{"formula": "Pd₃CuZn₅", "sg": "I4mm", "xc": "r2SCAN, for the best-conducting or the mean polarisation", "remark": "above a zero of ε1 at 3.88 eV that is too damped to count", "lowest plasmon energy ħω_p (highest-conductivity or averaged polarization) [eV]": 12.01}